DFT-r2SCAN gives a Ga atom (bonded to 4 O; 3.28 Å from the defect) at interstitial H (charge +1; as a hydroxyl; nearest metals In at 2.5 Å, In at 2.6 Å, In at 2.8 Å, In at 2.9 Å and Ga at 3.1 Å) in amorphous phase of In-Ga-Zn-O with 2:3:1 cation stoichiometry (remark: such values missed their lab check; a learned potential made the glass) a ⁷¹Ga NMR quadrupolar coupling parameter C_Q of -29.9 MHz and a quadrupolar asymmetry parameter ηQ of 0.42. HSE06 on r²SCAN geometries predicts that a Ga atom (bonded to 4 O; 3.95 Å from the defect) at an O vacancy holding one H (charge +1; as H on metal; the missing O was bonded to 3 Ga; nearest metals Ga at 1.6 Å, Ga at 1.9 Å, Ga at 2.3 Å, Ga at 3.2 Å and Ga at 3.6 Å) in amorphous gallium-zinc oxide (5:1 Ga:Zn) (remark: such values missed their lab check; a learned potential made the glass; includes a lasting rearrangement of the glass) has a ⁷¹Ga NMR quadrupolar coupling parameter C_Q of -14.0 MHz. DFT-r2SCAN gives a Ga atom (bonded to 5 O; 3.97 Å from the defect) at interstitial H (charge -1; as a hydroxyl; nearest metals Ga at 2.5 Å, Zn at 2.5 Å, Ga at 2.5 Å, Ga at 2.5 Å and Ga at 2.7 Å) in amorphous phase of In-Ga-Zn-O with 1:4:1 cation stoichiometry (remark: such values missed their lab check; a learned potential made the glass; metals trap two of the electrons, and in HSE06 such forms are almost never as stable as charge +1; includes a lasting rearrangement of the glass) a ⁷¹Ga NMR quadrupolar coupling parameter C_Q of 16.5 MHz and a quadrupolar asymmetry parameter ηQ of 0.44. LAK on r²SCAN geometries predicts that a Ga atom (bonded to 4 O; 3.68 Å from the defect) at an O vacancy (charge +2; the missing O was bonded to 1 In and 2 Ga; nearest metals Ga at 2.4 Å, Ga at 2.6 Å, In at 2.6 Å, In at 3.0 Å and Ga at 3.1 Å) in amorphous In-Ga oxide (In:Ga = 1:5) (remark: such values missed their lab check; a learned potential made the glass; includes a lasting rearrangement of the glass; the sign means little, as η is near 1) has a ⁷¹Ga NMR quadrupolar coupling parameter C_Q of -28.0 MHz. HSE06 on r²SCAN geometries gives a Ga atom (bonded to 4 O; 2.91 Å from the defect) at an O vacancy holding two H (charge 0; as two H on metals; the missing O was bonded to 2 In and 1 Ga; nearest metals Ga at 2.0 Å, In at 2.0 Å, In at 2.2 Å, Ga at 3.2 Å and Ga at 3.4 Å) in amorphous In-Ga-Zn oxide (In:Ga:Zn = 3:2:1) (remark: such values missed their lab check; a learned potential made the glass) a ⁷¹Ga NMR quadrupolar coupling parameter C_Q of 24.3 MHz. LAK on r²SCAN geometries gives a Ga atom (bonded to 4 O at 1.83 to 1.89 Å) in amorphous InGaZnO4 (cooled at 3 K/ps) (defect-free, quenched sample 6) (remark: such values missed their lab check; a learned potential made the glass) a ⁷¹Ga NMR quadrupolar coupling parameter C_Q of 12.5 MHz. LAK on r²SCAN geometries predicts that a Ga atom (bonded to 6 O; 3.81 Å from the defect) at an O vacancy with one H 2.4 Å away (charge -1; as H on metal; the missing O was bonded to 3 Ga; the metals nearest to the vacant site are Ga at 1.4 Å, Zn at 2.0 Å, Ga at 2.3 Å, Zn at 3.0 Å and Ga at 3.2 Å) in amorphous phase of In-Ga-Zn-O with 1:2:1 cation stoichiometry (remark: such values missed their lab check; a learned potential made the glass; metals trap two of the electrons, and in HSE06 such forms are almost never as stable as charge +1) has a ⁷¹Ga NMR quadrupolar coupling parameter C_Q of 18.5 MHz. HSE06 on r²SCAN geometries gives a Ga atom (bonded to 4 O; 3.75 Å from the defect) at an O vacancy holding one H (charge +1; as H on metal; the missing O was bonded to 1 In and 2 Ga; nearest metals In at 1.6 Å, Ga at 1.9 Å, Ga at 3.2 Å, In at 3.2 Å and Ga at 3.3 Å) in amorphous indium-gallium oxide (2:1 In:Ga) (remark: such values missed their lab check; a learned potential made the glass; includes a lasting rearrangement of the glass; the sign means little, as η is near 1) a ⁷¹Ga NMR quadrupolar coupling parameter C_Q of 22.3 MHz.